Calculated properties

* ordered Hf₀.₅Zr₀.₅Sb₀.₅P₀.₅ (R3m, no. 160): PBEsol+SOC (remark: doubtful: it includes the strain energy of another functional's geometry) formation enthalpy -1.1 eV atom⁻¹
* PbBrI (R3̄m, no. 166), at 1 GPa: HSE06+D3 volumetric change -7.213 %
* LaInCN₂O₂ (P3m1, no. 156): r2SCAN+rVV10 electron band mass 0.68 m_e
* WCo2 (Fd-3m): r²SCAN (remark: without LO-TO splitting) highest optical phonon frequency at Γ 371 cm^-1
* ordered Mg₀.₄Zn₀.₆Se₀.₈Te₀.₂ (R3m, no. 160): r2SCAN+rVV10 calculated minimum direct band gap 1.068 eV
* Sr3PbO4 (Amm2): HSE06 minimum optical phonon frequency ω_min at the Γ point (imaginary modes negative) -148.9 cm^-1
* Be4Se3O (P-43m), -1% uniaxial strain along [110]: PBEsol (remark: without LO-TO splitting) highest optical phonon frequency at Γ 651 cm^-1
* calcium peroxide (CaO₂) (C2/c, no. 15), -3% biaxial strain in the (001) plane: r²SCAN minimum optical phonon frequency ω_min at the Γ point (imaginary modes negative) 177.3 cm^-1, average κL at 300 K 17.93 W/mK, mean phonon thermal conductivity κph at 300 K, excluding phonon-isotope scattering 18.22 W/mK